Calculated properties

DFT (r2SCAN) gives interstitial Zn (Znᵢ) in 4H-SiC a minimum Zn–C interatomic distance in charge state 0 of 1.86 Å.